At the r2SCAN ΔSCF on r2SCAN+rVV10 geometries level, a C atom (bonded to 2 H, C and S) of intact adsorbed BuSH on bare (001) surface of C54-TiSi2 (coverage 0.64 per nm²) (remark: its lab check passed, but had no case like this; the thin slab distorts; the surface is metastable, as it has a lower form) shows a core-level C 1s binding energy (from the Fermi level, calibrated to one measured line) of 285.75 eV.
According to optB88-vdW//rev-vdW-DF2, dissociation of adsorbed CH2OH into HCHO* and H* on Si-terminated NiSi2(111) (remark: not checked against measurements) has a reaction energy (each species adsorbed separately) of -0.32 eV.
At the HSE06 ΔSCF on r2SCAN+rVV10 geometries level, an N atom (in a molecule with no bond to the surface; bonded to H, N and C; donating an H bond to O) of intact adsorbed benzotriazole on amorphous SiO2 with 4.1 Si-CH3 per nm² (coverage 0.69 per nm²) (remark: its lab check passed, but had no case like this; one small patch, and a learned potential made the glass) shows a core-level N 1s binding energy (from the vacuum level of the adsorbate-free surface, calibrated to one measured line) of 405.47 eV.
At the HSE06 (partly with r2SCAN force constants) + T-matrix and Boltzmann transport level, the Fe interstitial in cubic GaAs (neutral, 2 unpaired electrons, 1e20 defects/cm³) (remark: the same calculation in r2SCAN missed its lab check; leaves out scattering by the defect's spin or reorientation) shows a mean phonon-defect scattering rate from the force-constant change alone (0.5 THz) of 0.018 ns⁻¹, a mean phonon-defect scattering rate from the force-constant change alone (1 THz) of 0.33 ns⁻¹, a mean phonon-defect scattering rate from the force-constant change alone (1.5 THz) of 2.7 ns⁻¹, a mean phonon-defect scattering rate from the force-constant change alone (2 THz) of 22 ns⁻¹, a mean phonon-defect scattering rate from the force-constant change alone (3 THz) of 31 ns⁻¹ and a mean phonon-defect scattering rate from the force-constant change alone (4 THz) of 7.1 ns⁻¹.
At the r2SCAN+rVV10//rev-vdW-DF2 level, an Al(CH3)3 surface species on the mixed Al–Ni termination of NiAl(110) with cyclopentadienyl (Cp) preadsorbed at an areal density of 1.8 nm⁻² (1.64 nm² cell) (remark: the same calculation in rev-vdW-DF2 missed its lab check on clean surfaces) shows an adsorption energy (negative if bound) of -0.83 eV.
According to HSE06 on r2SCAN geometries, boron-doped germanium (Fd-3m) with a substitutional dopant concentration of 8.1×10²⁰ cm⁻³ (1.85 at.%) (periodic array of neutral dopants, at the undoped r2SCAN lattice, no spin-orbit coupling, conduction band edge taken at L) (remark: not checked against measurements; the band edge that is followed isn't the host's outermost in this method) has a computed band gap of the undoped host of 0.752 eV.
According to DFT-HSE06, a P vacancy in zinc-blende InP (net spin 1 μB at charge +2 and 0 μB at charge +1) (remark: one charge is never the lowest (negative U); one vibration describes it poorly; from an extrapolated curve; such barriers missed their lab check, and real ones can be far lower) has a Marcus capture barrier (electron capture at charge +2) of 0.13 eV and a Marcus capture barrier (hole capture at charge +1) of 0.12 eV.
At the DFT-r2SCAN level, a complex of In on the Hf site and an O vacancy in monoclinic HfO2 (charge +1, on the O site with 3 Hf at 2.04 to 2.14 Å) shows a Bader charge of O (one atom 4.5 Å from the defect's centre) of -1.33 e, a Bader charge of O (one atom 5.1 Å from the defect's centre) of -1.33 e and a Bader charge of Hf (one atom 5.2 Å from the defect's centre) of 2.65 e.
At the RPBE on r2SCAN geometries level, migration of the Al vacancy in RuAl (Pm-3m) (self-diffusion) (remark: not checked against measurements; a structure wasn't relaxed in its final electronic state; activation energies built on it missed their lab check) shows a migration barrier (in all three dimensions) of 2.89 eV.
According to r2SCAN+rVV10, the reaction O-ZnEt* + H2O → O-Zn(OH)* + C2H6 (co-reactant's ligand exchange; following O-H* + ZnEt2 → O-ZnEt* + C2H6; the grafted Zn is bonded to one O and one OH of the surface) on hydroxylated (111) surface of bixbyite-type In2O3, bearing 3.4 bridging OH groups per square nanometre (1.78 nm² cell) has a Bader charge of the reacting Zn atom at the transition state of 1.21 e, a Bader charge of the reacting C atom at the transition state of -0.36 e, a Bader charge of the reacting O atom at the transition state of -1.21 e and a Bader charge of the reacting H atom at the transition state of 0.39 e.
At the PBE0-D3(BJ)//ωB97X-D3(BJ) level, the gas-phase dissociative electron attachment e⁻ + Ti(O)H → TiO⁻ + H (remark: not checked against measurements) shows a thermochemical threshold energy at 0 K of 1.34 eV.
According to scalar-relativistic r2SCAN, the argon–xenon neutral-atom pair in isolation (lowest electronic state found, classical scattering by the repulsive part of the potential, by centre-of-mass energy) (remark: this method missed its lab check on noble gases' repulsion below 80 eV) has a momentum-transfer cross section (at 100 eV) of 5.25 Å², a momentum-transfer cross section (at 300 eV) of 2.99 Å², a momentum-transfer cross section (at 1000 eV) of 1.45 Å² and a momentum-transfer cross section (at 3000 eV) of 0.698 Å².
According to HSE06 on r2SCAN+rVV10 geometries, an In2S3 monolayer (α-In2Se3 prototype) (at -2% biaxial strain, in a form with sixfold metals and the middle anion centred (AbCaB), on the polar form's lattice) (remark: not checked against measurements) has an energy relative to the polar form of 43.56 meV per 5-atom cell.
At the RPBE ΔSCF on r2SCAN+rVV10 geometries level, a surface Ir atom (bonded to 9 Ir, and to Cl of the adsorbate; 0.1 Å above the adsorbate-free surface's top heavy atom) beside intact adsorbed MoO2Cl2 on adsorbate-free Ir(111) (coverage 0.98 per nm²) (remark: its lab check passed, but had no case like this; partly dissociated, with a bond stretched by over 18%; at best metastable, as a reacted form is lower) shows a core-level Ir 4f7/2 binding energy (from the Fermi level, calibrated to one measured line) of 60.63 eV and a core-level Ir 4f7/2 binding-energy shift (relative to the substrate's own line) of -0.18 eV.
At the transition-state theory on r2SCAN+rVV10 level, the reaction aniline → C6H6N* + H* (by C-H scission, with the H going to the surface's O) on Mo(110)-(2×1)-O (0.5 ML, threefold hollow sites) (1.12 nm² cell, gas at 10 Pa) (remark: this method missed its lab check on sticking probabilities; with estimated vibrations) shows a log10 of the prefactor of the reaction from the adsorbed state in s⁻¹ (250 °C) of 12.7 and a log10 of the rate constant of the reaction from the adsorbed state in s⁻¹ (250 °C) of 3.3.
At the LAK + defect scattering theory level, a Si interstitial in CaSi (Cmcm) (remark: not checked against measurements; less reliable, as a host atom has left its site; another form may be the real one) shows a residual resistivity in the dilute limit (averaged over directions) of 63.5 μΩ cm per at.%.